{"formula": "K2Mg2(CO3)3", "sg": "P6_3/mmc, No. 194", "xc": "r2SCAN+rVV10", "ΔH_f [eV atom⁻¹]": -2.10}